Relaxed structures from a DFT study of an ordered monolayer of the amine C4H11N (R-NH2 → RNH2*, R = butyl) on bare Au(111)

They can include metastable forms, forms that only their symmetry keeps from distorting, and reference structures, such as a clean host or a free molecule. Many lattices were held, and may come from another functional. Learned potentials proposed many of the starting structures, and made any amorphous part.

A slab (20 Au, 8 C, 22 H and 2 N atoms), relaxed in rev-vdW-DF2 with the first 10 atoms held:
52
Lattice="-1.4497 7.5328 0 -4.3491 -2.5109 0 0 0 36" pbc="T T F"
Au -4.349 -0.837 1
Au -1.45 -0.837 1
Au -2.899 1.674 1
Au -4.349 4.185 1
Au -1.45 4.185 1
Au -2.899 -1.674 3.367
Au -4.349 0.837 3.367
Au -1.45 0.837 3.367
Au -2.899 3.348 3.367
Au -1.45 5.859 3.367
Au -5.741 5 5.722
Au -2.843 5.009 5.726
Au -2.831 -0.002 5.775
Au -4.268 2.484 5.762
Au -1.396 2.487 5.772
Au -4.245 -0.885 8.147
Au -1.369 4.179 8.143
Au -2.809 1.659 8.238
Au -4.274 4.178 8.153
Au -2.794 6.658 8.193
H -2.935 4.91 10.473
N -2.703 1.676 10.616
H -1.747 1.351 10.797
H -3.565 -0.207 10.93
H -4.693 1.155 10.944
H -2.785 2.663 10.933
C -3.695 0.83 11.295
N -3.177 4.638 11.439
H -4.195 4.764 11.499
H -2.652 6.601 12.168
H -1.409 5.344 12.308
C -2.496 5.522 12.396
C -3.634 0.877 12.822
H -4.562 -1.049 13.133
H -1.348 2.813 13.071
H -2.633 0.558 13.168
H -3.76 1.924 13.159
C -4.709 -0.001 13.461
C -2.95 5.239 13.825
H -4.042 5.41 13.9
H -2.794 4.167 14.044
H -0.989 -0.374 14.681
H -5.486 3.459 14.75
C -2.231 6.09 14.871
C -4.706 0.071 14.986
H -4.84 1.11 15.33
H -3.751 -0.291 15.401
H -1.165 1.976 15.428
C -2.629 5.735 16.304
H -2.367 4.691 16.54
H -3.717 5.841 16.453
H -2.126 6.383 17.038

A slab (20 Au, 8 C, 22 H and 2 N atoms), relaxed in rev-vdW-DF2 with the first 10 atoms held:
52
Lattice="-1.4497 7.5328 0 -4.3491 -2.5109 0 0 0 36" pbc="T T F"
Au -4.349 -0.837 1
Au -1.45 -0.837 1
Au -2.899 1.674 1
Au -4.349 4.185 1
Au -1.45 4.185 1
Au -2.899 -1.674 3.367
Au -4.349 0.837 3.367
Au -1.45 0.837 3.367
Au -2.899 3.348 3.367
Au -1.45 5.859 3.367
Au -2.837 -0.027 5.724
Au -5.746 5 5.723
Au -4.294 2.484 5.771
Au -1.386 2.513 5.766
Au -2.823 5 5.771
Au -2.796 1.622 8.148
Au -4.275 4.178 8.144
Au -4.248 -0.889 8.156
Au -1.35 4.146 8.23
Au -2.814 6.684 8.191
H -3.592 -0.589 10.518
N -1.324 4.273 10.603
H -3.403 4.207 10.843
H -1.238 5.282 10.767
H -4.814 1.294 10.94
H -2.575 2.65 10.98
C -2.509 3.715 11.273
N -3.558 -0.396 11.534
H -2.567 -0.479 11.788
H -1.07 1.292 12.017
H -5.581 5.096 11.954
C -4.355 -1.391 12.267
C -2.493 3.845 12.795
H -3.564 2.003 13.117
H -4.594 3.435 13.096
H -2.561 4.914 13.079
H -1.52 3.487 13.178
C -3.621 3.054 13.457
C -4.153 -1.258 13.773
H -3.106 -1.512 14.026
H -4.285 -0.197 14.06
H -1.796 0.62 14.306
H -2.05 6.852 14.335
C -0.756 0.383 14.594
C -3.579 3.115 14.982
H -3.646 4.155 15.342
H -4.41 2.55 15.438
H -2.637 2.694 15.369
C -0.586 0.573 16.101
H -3.911 -2.189 16.422
H -0.775 1.62 16.391
H -1.281 -0.063 16.671

A slab (20 Au, 8 C, 22 H and 2 N atoms), relaxed in rev-vdW-DF2 with the first 10 atoms held:
52
Lattice="-1.4497 7.5328 0 -4.3491 -2.5109 0 0 0 36" pbc="T T F"
Au -4.349 -0.837 1
Au -1.45 -0.837 1
Au -2.899 1.674 1
Au -4.349 4.185 1
Au -1.45 4.185 1
Au -2.899 -1.674 3.367
Au -4.349 0.837 3.367
Au -1.45 0.837 3.367
Au -2.899 3.348 3.367
Au -1.45 5.859 3.367
Au -5.739 5.001 5.724
Au -2.841 5.013 5.722
Au -2.832 0 5.764
Au -4.272 2.489 5.766
Au -1.399 2.49 5.776
Au -4.242 -0.874 8.139
Au -1.374 4.19 8.15
Au -2.819 1.667 8.226
Au -4.254 4.203 8.163
Au -2.787 6.672 8.187
H -5.166 3.678 10.496
N -2.841 1.506 10.598
H -2.921 0.494 10.746
H -0.762 1.553 10.827
H -3.704 1.959 10.945
H -1.571 3.119 10.97
C -1.648 2.055 11.262
N -5.111 3.521 11.516
H -3.226 4.368 11.827
H -4.517 5.579 11.8
H -1.727 6.105 11.857
C -4.269 4.549 12.145
C -1.656 1.923 12.784
H -3.887 -0.267 13.07
H -1.626 0.851 13.064
H -4.856 1.207 13.1
H -2.611 2.315 13.179
C -4.84 0.154 13.438
C -4.362 4.488 13.668
H -1.972 -1.132 14.042
H -4.25 3.436 13.994
H -5.374 4.8 13.989
H -2.307 5.03 14.028
C -3.31 5.348 14.366
C -0.528 2.604 14.964
H -0.53 1.561 15.322
H -4.008 0.601 15.415
H -1.438 3.087 15.356
C -3.384 5.277 15.89
H -3.256 4.24 16.244
H -4.357 5.634 16.261
H -2.599 5.89 16.362

A slab (12 Au, 4 C, 11 H and 1 N atoms), relaxed in rev-vdW-DF2 with the first 6 atoms held:
28
Lattice="0 5.0219 0 -4.3491 -2.5109 0 0 0 36" pbc="T T F"
Au -1.45 -0.837 1
Au -2.899 1.674 1
Au 0 1.674 1
Au -2.899 -1.674 3.367
Au -1.45 0.837 3.367
Au 0 3.348 3.367
Au -2.913 -0.002 5.753
Au -0.001 0.015 5.753
Au -1.441 2.505 5.755
Au -1.46 -0.83 8.135
Au -2.91 1.684 8.155
Au -0.028 1.697 8.187
H -3.156 -1.429 10.632
N -4.076 -0.98 10.671
H -0.853 -0.202 10.811
H -3.967 -0.027 11.029
H -1.687 1.266 11.323
C -0.717 0.734 11.392
C -0.392 0.405 12.85
H -3.758 2.405 12.9
H -1.566 3.614 12.885
H -2.442 0.028 13.415
H -0.286 1.339 13.435
C -1.463 -0.483 13.485
C -1.174 4.18 14.941
H -0.214 3.644 15.035
H -1.961 3.536 15.363
H -1.11 0.063 15.567

A slab (12 Au, 4 C, 11 H and 1 N atoms), relaxed in rev-vdW-DF2 with the first 6 atoms held:
28
Lattice="0 5.0219 0 -4.3491 -2.5109 0 0 0 36" pbc="T T F"
Au -1.45 -0.837 1
Au -2.899 1.674 1
Au 0 1.674 1
Au -2.899 -1.674 3.367
Au -1.45 0.837 3.367
Au 0 3.348 3.367
Au -2.899 0 5.749
Au -1.446 2.511 5.748
Au -4.346 2.511 5.751
Au -2.892 1.674 8.165
Au 0 1.665 8.151
Au -1.445 4.182 8.17
H -3.327 -0.198 10.561
H -0.636 2.308 10.731
N -4.096 -0.358 11.22
H -4.136 2.498 11.208
C -4.034 -1.657 11.896
H -3.033 -1.742 12.358
H -1.763 0.809 12.5
C -0.761 0.77 12.976
H -0.675 3.651 13.165
H -0.691 1.661 13.624
C -0.649 4.531 13.829
H -4.005 1.999 14.316
H -2.747 -0.539 14.431
C -1.745 -0.583 14.89
H -1.678 3.5 15.464
H -1.676 0.253 15.606

A slab (12 Au, 4 C, 11 H and 1 N atoms), relaxed in rev-vdW-DF2 with the first 6 atoms held:
28
Lattice="0 5.0219 0 -4.3491 -2.5109 0 0 0 36" pbc="T T F"
Au -1.45 -0.837 1
Au -2.899 1.674 1
Au 0 1.674 1
Au -2.899 -1.674 3.367
Au -1.45 0.837 3.367
Au 0 3.348 3.367
Au -2.912 0.001 5.754
Au -0.003 0.018 5.753
Au -1.442 2.512 5.753
Au -1.459 -0.82 8.152
Au -2.899 1.692 8.152
Au -0.003 1.716 8.17
N -0.035 1.369 10.602
H -3.608 -1.806 10.678
H -0.918 0.856 10.699
H -3.357 0.558 11.214
H -0.769 3.195 11.26
C -4.276 0.008 11.498
H -3.022 2.92 12.82
C -4.259 -0.33 12.992
H -2.128 -0.622 13.185
H -0.848 1.651 13.253
C -3.058 -1.174 13.422
H -4.265 0.613 13.573
C -3.084 -1.538 14.905
H -3.989 -2.119 15.152
H -2.209 2.879 15.191
H -3.089 -0.634 15.537

A slab (28 Au, 8 C, 22 H and 2 N atoms), relaxed in rev-vdW-DF2 with the first 14 atoms held:
60
Lattice="-2.8994 10.0437 0 -4.3491 -2.5109 0 0 0 36" pbc="T T F"
Au -4.349 -0.837 1
Au -1.45 -0.837 1
Au -2.899 1.674 1
Au -4.349 4.185 1
Au -1.45 4.185 1
Au -5.799 6.696 1
Au -2.899 6.696 1
Au -2.899 -1.674 3.367
Au -4.349 0.837 3.367
Au -1.45 0.837 3.367
Au -5.799 3.348 3.367
Au -2.899 3.348 3.367
Au -4.349 5.859 3.367
Au -2.899 8.37 3.367
Au -4.345 2.515 5.74
Au -1.439 2.525 5.734
Au -5.776 5.023 5.736
Au -2.892 5.023 5.743
Au -2.866 -0.002 5.76
Au -4.329 7.565 5.777
Au -2.899 10.04 5.784
Au -4.329 -0.789 8.125
Au -2.894 1.718 8.142
Au -5.741 6.683 8.135
Au -4.313 4.197 8.207
Au -1.419 4.203 8.206
Au -2.844 6.674 8.154
Au -4.283 9.235 8.261
H -6.437 6.058 10.538
H -2.749 -0.852 10.57
N -1.726 -0.759 10.58
H -1.029 2.611 10.646
H -1.523 0.197 10.942
H -4.278 7.251 10.884
H -2.595 2.476 11.039
H -4.254 4.756 11.206
H -2.174 6.209 11.296
N -1.654 2.228 11.371
C -4.031 8.202 11.388
C -2.52 8.317 11.529
C -6.257 4.492 12.021
C -4.74 4.538 12.174
H -6.608 6.638 12.212
H -4.498 8.173 12.394
H -3.575 0.299 12.456
H -4.351 3.571 12.533
H -1.444 3.967 12.632
C -1.373 2.86 12.671
H -4.428 5.311 12.895
H -2.373 6.715 12.983
H -4.278 -1.164 13.172
C -4.341 -0.058 13.171
H -2.139 2.521 13.39
H -1.847 0.286 14.364
C -4.012 0.475 14.566
H -4.041 1.58 14.553
C -2.649 -0.005 15.064
H -2.627 -1.104 15.151
H -4.799 0.158 15.274
H -2.403 0.415 16.052

A slab (28 Au, 8 C, 22 H and 2 N atoms), relaxed in rev-vdW-DF2 with the first 14 atoms held:
60
Lattice="-7.2484 2.5109 0 -5.7987 -5.0219 0 0 0 36" pbc="T T F"
Au -8.698 -3.348 1
Au -5.799 -3.348 1
Au -10.148 -0.837 1
Au -7.248 -0.837 1
Au -4.349 -0.837 1
Au -1.45 -0.837 1
Au -5.799 1.674 1
Au -7.248 -4.185 3.367
Au -11.598 -1.674 3.367
Au -8.698 -1.674 3.367
Au -5.799 -1.674 3.367
Au -2.899 -1.674 3.367
Au -7.248 0.837 3.367
Au -4.349 0.837 3.367
Au -10.144 -2.531 5.737
Au -4.332 -2.53 5.736
Au -2.887 -0.025 5.716
Au -7.243 2.474 5.734
Au -7.236 -2.529 5.768
Au -8.678 -0.041 5.791
Au -5.793 -0.028 5.781
Au -8.731 -3.391 8.148
Au -5.773 -3.403 8.14
Au -10.171 -0.868 8.22
Au -7.281 -0.862 8.201
Au -4.3 -0.884 8.169
Au -1.443 -0.831 8.18
Au -5.777 1.651 8.199
H -5.883 -1.14 10.426
N -6.907 -1.056 10.456
H -7.352 -4.358 10.604
H -7.287 -1.981 10.767
H -6.996 0.989 10.9
N -7.681 -3.791 11.398
H -8.415 0.043 11.388
C -7.313 0.034 11.357
H -8.67 -4.025 11.52
H -12.289 -1.928 11.55
H -5.311 -2.753 11.967
H -4.691 -0.587 12.119
C -5.414 -3.781 12.358
H -4.988 1.131 12.399
H -9.916 -1.682 12.511
C -6.893 -4.069 12.607
C -6.714 -0.107 12.761
C -5.2 0.122 12.8
H -2.984 -2.523 13.025
H -1.211 -0.091 12.969
H -6.954 -1.108 13.166
C -10.328 -1.068 13.331
H -7.265 -3.415 13.418
H -7.206 0.62 13.434
C -4.542 -3.934 13.603
H -11.861 -2.456 13.984
H -9.697 -1.218 14.221
C -4.611 -0.02 14.203
H -3.522 0.145 14.209
H -4.938 -3.289 14.409
H -4.797 -1.028 14.607
H -5.062 0.703 14.902

A slab (28 Au, 8 C, 22 H and 2 N atoms), relaxed in rev-vdW-DF2 with the first 14 atoms held:
60
Lattice="-2.8994 10.0437 0 -4.3491 -2.5109 0 0 0 36" pbc="T T F"
Au -4.349 -0.837 1
Au -1.45 -0.837 1
Au -2.899 1.674 1
Au -4.349 4.185 1
Au -1.45 4.185 1
Au -5.799 6.696 1
Au -2.899 6.696 1
Au -2.899 -1.674 3.367
Au -4.349 0.837 3.367
Au -1.45 0.837 3.367
Au -5.799 3.348 3.367
Au -2.899 3.348 3.367
Au -4.349 5.859 3.367
Au -2.899 8.37 3.367
Au -2.876 -0.009 5.749
Au -1.43 2.513 5.718
Au -4.338 2.525 5.75
Au -5.768 5.017 5.755
Au -2.896 5.017 5.767
Au -7.243 7.521 5.765
Au -4.334 7.551 5.757
Au -4.332 -0.817 8.144
Au -2.855 1.677 8.131
Au -4.271 4.186 8.203
Au -1.39 4.171 8.159
Au -5.753 6.708 8.163
Au -2.854 6.702 8.157
Au -4.277 9.198 8.222
H -2.955 -0.57 10.444
H -5.694 4.211 10.518
N -1.946 -0.553 10.636
N -4.674 4.233 10.625
H -1.682 0.415 10.846
H -2.12 3.265 10.932
H -4.403 5.179 10.913
H -4.348 2.222 11.058
H -6.697 6.283 11.288
H -4.52 7.53 11.251
C -4.185 3.2 11.547
C -4.448 8.547 11.683
C -2.709 3.387 11.864
H -2.539 4.428 12.208
C -3.028 8.813 12.162
H -4.483 -0.125 12.327
H -4.764 3.2 12.494
H -2.457 1.38 12.63
H -5.137 8.582 12.553
H -2.976 9.838 12.577
H -2.541 6.799 12.783
C -2.226 2.415 12.942
H -4.786 5.689 13.125
C -0.734 2.543 13.241
C -2.586 7.811 13.23
H -4.841 1.036 13.625
H -2.803 2.583 13.871
C -5.593 5.64 13.873
H -4.755 -0.701 13.995
H -3.359 7.757 14.018
H -5.636 6.62 14.375
H -5.305 4.891 14.627
